sodium nitrite (space group No. 44), at 2.5 GPa; PET-OMat-S (machine-learned potential) (remark: without LO-TO splitting); highest zone-center phonon frequency: 1324 cm⁻¹ [experimental value: NaNO2 (ferroelectric, Imm2) at ambient pressure: highest zone-centre phonon 1320 cm⁻¹ (298 K, nu1 internal mode, A1; only TO frequencies listed)]